Computed values

- Ni5PdTi2 (No. 21): DFT (LDA) density of states within about 0.4 eV of the Fermi energy 0.896 states/eV per atom, E_mix (ref. TiPd3 and TiNi3, both I4/mmm) 27.13 meV/atom
- gallium(III) antimonide (No. 205): DFT (LDA) density of states within about 0.4 eV of the Fermi energy 0.185 states/eV per atom
- Ca2AgAuCu2Si4 (C222): DFT-PBEsol density of states within about 0.4 eV of the Fermi energy 0.316 states/eV per atom, polycrystalline shear modulus in the Voigt-Reuss-Hill approximation 47.28 GPa, Young's modulus E in the Hill approximation 122.5 GPa, highest phonon frequency at q = 0 for the cell used in the calculation 439.3 cm⁻¹, E_mix (ref. CaAgCuSi2 and CaAuCuSi2, both I-4m2) -0.183 meV/atom, isotropic Poisson ratio (VRH) 0.295
- HfMo2Te8W (No. 5): DFT (LDA) density of states within about 0.4 eV of the Fermi energy 0.558 states/eV per atom
- Mo3NbW (No. 63): DFT-PBEsol (remark: doubtful: it relaxed to a cell whose proportions differ from the given one's by over 8%) density of states within about 0.4 eV of the Fermi energy 0.487 states/eV per atom, highest phonon frequency at q = 0 for the cell used in the calculation 266.5 cm⁻¹, E_mix (ref. W2Mo3 and Nb2Mo3, both I4/mmm) -16.67 meV/atom
- Ag4AlGa3Sc4 (No. 44): DFT-PBEsol density of states within about 0.4 eV of the Fermi energy 0.657 states/eV per atom, highest phonon frequency at q = 0 for the cell used in the calculation 310.6 cm⁻¹
- NbPtS3Se (No. 6): DFT (LDA) density of states within about 0.4 eV of the Fermi energy 0.424 states/eV per atom
- Cu6TaVZn4 (No. 139), at 20 gigapascals: DFT-PBEsol density of states within about 0.4 eV of the Fermi energy 0.442 states/eV per atom
- Ag5Au (No. 47): BEEF-vdW density of states within about 0.4 eV of the Fermi energy 0.267 states/eV per atom
- Ni3PtW (No. 8): DFT-PBEsol density of states within about 0.4 eV of the Fermi energy 0.963 states/eV per atom, polycrystalline shear modulus in the Voigt-Reuss-Hill approximation 109.5 GPa, Young's modulus E in the Hill approximation 290.1 GPa, highest phonon frequency at q = 0 for the cell used in the calculation 251.9 cm⁻¹, E_mix (ref. WNi4 and WPt4, both I4/m) -29.64 meV/atom, isotropic Poisson ratio (VRH) 0.324
- Cr2MnMo6W3 (No. 44): DFT-HSE06 density of states within about 0.4 eV of the Fermi energy 0.407 states/eV per atom, E_mix (ref. WMo2Cr and WMo2Mn, both F-43m) -8.442 meV/atom
- Al4HgIn3Zn4 (No. 107): DFT-PBEsol (remark: doubtful) density of states within about 0.4 eV of the Fermi energy 0.317 states/eV per atom